Calculated properties

Rb₂Ni₃S₄ (space group Fmmm), -2.25% uniaxial strain along [010], other dimensions held / LAK / effective mass of electrons 1.05 m₀